DFT results

reduced-density amorphous InGaZnO4 (ρ = 5.24 g cm⁻³), O atom (bonded to 1 Ga and 3 Zn; 3.09 Å from the defect) at an O vacancy (charge +2; the missing O was bonded to 1 In, 1 Ga and 1 Zn; nearest metals In at 2.2 Å, Zn at 2.7 Å, Ga at 2.8 Å, Zn at 3.0 Å and Zn at 3.2 Å)
functional: DFT (r2SCAN)
remark: not checked against measurements; a learned potential made the glass; without the cell's charged background, about 0.2 eV higher per unit of positive charge; with the core hole its sign may differ
O 1s XPS binding energy shift (initial-state approximation) referenced to the mean of all O sites in the defect-free film: 0.64 eV
O 1s binding energy shift without final-state effects, relative to the same atom in the absence of the defect: 0.24 eV